Calculated properties

Task: estimate the LAK on r²SCAN geometries result for an O atom (bonded to 3 In and 1 Zn; 2.27 Å from the defect) at interstitial H (charge -1; as H on metal; nearest metals In at 1.8 Å, Zn at 1.9 Å, In at 2.8 Å, Zn at 2.9 Å and In at 2.9 Å) in amorphous In-Zn oxide (In:Zn = 5:1) (remark: such values missed their lab check; a learned potential made the glass; usually not the lowest form at this charge; the sign means little, as η is near 1).
Answer: ¹⁷O QCC (C_Q) 2.62 MHz

Q: What does HSE06 on r²SCAN geometries give for an O atom (bonded to 2 Ga and 1 Zn; 3.18 Å from the defect) at an O vacancy (charge +2; the missing O was bonded to 2 Ga and 1 Zn; nearest metals Ga at 2.0 Å, Ga at 2.3 Å, Ga at 2.6 Å, Zn at 2.7 Å and In at 3.4 Å) in amorphous oxide with a metal composition of In:Ga:Zn = 1:4:1 (remark: such values missed their lab check; a learned potential made the glass; includes a lasting rearrangement of the glass)?
A: The ¹⁷O QCC (C_Q) is 6.23 MHz.

Q: What does HSE06 on r²SCAN geometries give for an O atom (bonded to 4 Zn; 3.71 Å from the defect) at interstitial H (charge +1; as a hydroxyl; nearest metals Zn at 2.4 Å, Zn at 2.6 Å, Zn at 3.1 Å, Ga at 3.1 Å and Zn at 3.1 Å) in amorphous gallium-zinc oxide (1:5 Ga:Zn) (remark: such values missed their lab check; a learned potential made the glass)?
A: The ¹⁷O QCC (C_Q) is -1.58 MHz.

Q: What does LAK on r²SCAN geometries give for an O atom (bonded to 2 Ga and 1 Zn; 2.68 Å from the defect) at an O vacancy holding one H (charge -1; as H on metal; the missing O was bonded to 2 Ga and 1 Zn; nearest metals Ga at 1.6 Å, Zn at 1.8 Å, Ga at 3.1 Å, Zn at 3.4 Å and Ga at 3.5 Å) in amorphous gallium-zinc oxide (2:1 Ga:Zn) (remark: such values missed their lab check; a learned potential made the glass; metals trap two of the electrons)?
A: The ¹⁷O QCC (C_Q) is 3.58 MHz.

Q: What does HSE06 on r²SCAN geometries give for an O atom (neighbours In at 2.09 Å (which has 5 O), In at 2.14 Å (5 O), Zn at 2.21 Å (4 O), In at 2.21 Å (5 O); 2.48 Å from the defect) at an O vacancy with one H 2.9 Å away (charge -1; as H on metal; the missing O was bonded to 2 In, 1 Ga and 1 Zn; the metals nearest to the vacant site are Ga at 1.4 Å, In at 2.0 Å, In at 2.2 Å, Zn at 2.4 Å and Ga at 3.2 Å) in amorphous oxide with a metal composition of In:Ga:Zn = 3:1:1 (remark: such values missed their lab check; a learned potential made the glass; the structure isn't a minimum in HSE06; it may ionize in a larger cell; metals trap two of the electrons, and in HSE06 such forms are almost never as stable as charge +1)?
A: The ¹⁷O QCC (C_Q) is 3.47 MHz and the asymmetry η_Q of the quadrupole coupling tensor is 0.52.

Task: estimate the LAK on r²SCAN geometries result for an O atom (bonded to 4 Zn; 3.99 Å from the defect) at an O vacancy holding one H (charge +1; as H on metal; the missing O was bonded to 3 Zn; nearest metals Zn at 1.7 Å, Zn at 1.8 Å, Zn at 2.7 Å, Zn at 2.9 Å and Zn at 3.2 Å) in amorphous In-Zn oxide (In:Zn = 1:2) (remark: such values missed their lab check; a learned potential made the glass).
Answer: ¹⁷O QCC (C_Q) 1.70 MHz

Task: estimate the HSE06 on r²SCAN geometries result for an O atom (bonded to 2 In and 2 Zn; 3.03 Å from the defect) at interstitial H (charge -1; as H on metal; nearest metals Zn at 1.6 Å, Zn at 2.2 Å, Zn at 2.7 Å, In at 2.8 Å and Zn at 3.0 Å) in amorphous In-Zn oxide (In:Zn = 2:1) (remark: such values missed their lab check; a learned potential made the glass; usually not the lowest form at this charge; includes a lasting rearrangement of the glass).
Answer: ¹⁷O QCC (C_Q) 3.71 MHz

Task: estimate the HSE06 on r²SCAN geometries result for an O atom (bonded to 3 In; to 4 In without the defect; 2.36 Å from the defect) at an O vacancy holding one H (charge +1; as H on metal; the missing O was bonded to 3 In; nearest metals In at 1.9 Å, In at 2.1 Å, In at 2.3 Å, In at 3.1 Å and Ga at 3.3 Å) in amorphous oxide with a metal composition of In:Ga:Zn = 2:1:1 (remark: such values missed their lab check; a learned potential made the glass).
Answer: ¹⁷O QCC (C_Q) 6.04 MHz

Task: estimate the DFT (r2SCAN) result for an O atom (bonded to 1 In and 3 Ga; 2.86 Å from the defect) at an O vacancy holding two H (charge 0; as two H on metals; the missing O was bonded to 2 In and 1 Ga; nearest metals Ga at 1.9 Å, Ga at 2.7 Å, In at 2.9 Å, Ga at 3.2 Å and In at 3.3 Å) in amorphous indium-gallium oxide (1:2 In:Ga) (remark: such values missed their lab check; a learned potential made the glass).
Answer: ¹⁷O QCC (C_Q) -1.98 MHz and asymmetry η_Q of the quadrupole coupling tensor 0.29

Task: estimate the LAK on r²SCAN geometries result for an O atom (bonded to 3 Ga at 1.84 to 1.88 Å) in amorphous In-Ga oxide (In:Ga = 1:5) (defect-free, quenched sample 5) (remark: such values missed their lab check; a learned potential made the glass).
Answer: ¹⁷O QCC (C_Q) 4.46 MHz

Task: estimate the HSE06 on r²SCAN geometries result for an O atom (bonded to 2 In and 2 Zn; to 1 In and 2 Zn without the defect; 3.12 Å from the defect) at an O vacancy with one H 2.7 Å away (charge -1; as H on metal; the missing O was bonded to 1 In, 1 Ga and 1 Zn; the metals nearest to the vacant site are Ga at 1.6 Å, Zn at 1.7 Å, In at 2.3 Å, Zn at 3.2 Å and Zn at 3.7 Å) in amorphous oxide with a metal composition of In:Ga:Zn = 5:1:6 (remark: such values missed their lab check; a learned potential made the glass; it may ionize in a larger cell; metals trap two of the electrons, and in HSE06 such forms are almost never as stable as charge +1).
Answer: ¹⁷O QCC (C_Q) 3.09 MHz

Task: estimate the HSE06 on r²SCAN geometries result for an O atom (neighbours Zn at 1.95 Å (which has 5 O), In at 2.10 Å (6 O), In at 2.22 Å (5 O), In at 2.35 Å (6 O); 2.48 Å from the defect) at interstitial H (charge -1; as H on metal; nearest metals In at 1.9 Å, In at 2.0 Å, Ga at 3.0 Å, Ga at 3.2 Å and In at 3.4 Å) in amorphous oxide with a metal composition of In:Ga:Zn = 2:3:1 (remark: such values missed their lab check; a learned potential made the glass; the structure isn't a minimum in HSE06; usually not the lowest form at this charge).
Answer: ¹⁷O QCC (C_Q) -1.54 MHz and asymmetry η_Q of the quadrupole coupling tensor 0.07